Calculated properties

Crystal  Symmetry  Method  Remark  Result
Fe5Co7Si8  P2/m  DFT-r2SCAN  -  largest atomic moment 2.95 μB; magnetisation 0.83 T; size of the spin polarisation at Fermi level 98 %; lead of parallel spins over the best other order 48 meV per magnetic atom
Na2NiO6Os  No. 14  PBE+U  -  largest atomic moment 1.72 μB; magnetisation 0.00 T; lead of parallel spins over the best other order -18 meV per magnetic atom
Sr6Mn5Re6O32  R-3  DFT-r2SCAN  the magnetic order is undecided  largest atomic moment 4.05 μB; magnetisation 0.09 T; size of the spin polarisation at Fermi level 100 %; lead of parallel spins over the best other order -19 meV per magnetic atom
IrK2O3  No. 71  r2SCAN+rVV10  the magnetic order is undecided  largest atomic moment 0.65 μB; magnetisation 0.00 T; size of the spin polarisation at Fermi level 0.0 %; lead of parallel spins over the best other order -3 meV per magnetic atom